Computed values

Within harmonic transition-state theory on optB88-vdW//rev-vdW-DF2, the reaction CH3CH2I* → CH2CH2I* + H* on Ru(0001) precovered with 9.8 CO per nm² (1.02 nm² cell) (remark: the same calculation in rev-vdW-DF2 missed its lab check on clean surfaces' barriers; any barrier to entering the layer is left out; only an estimate, as no saddle converged; further bonds break past the saddle) is found to have a log10 γ (reaction probability per gas-phase collision with the surface, no blocking by the layer, 300 °C) of -3.7.